AlMe2(OiPr) adsorbed on Ge(100)-(2×1), with one Cl on each dimer atom, coverage 0.78 per nm², reacted: AlC5H13OCl (with Cl from the surface, on Ge) | ωB97M-V//r²SCAN+rVV10 (remark: not checked against measurements; counts from the monomer, though the vapour can be largely dimers; other products may be lower) | reactive adsorption energy relative to the gas-phase molecule (negative = exothermic) -1.25 eV
atomic N adsorbed on chlorinated α-Al2O3(0001), with 5.1 terminal Cl and 5.1 bridging OH per nm², coverage 0.73 per nm², reacted: NHCl (with HCl from the surface, on Al) | HSE06-D3//r²SCAN+rVV10 (remark: not checked against measurements; other products may be lower) | reactive adsorption energy relative to the gas-phase molecule (negative = exothermic) -1.89 eV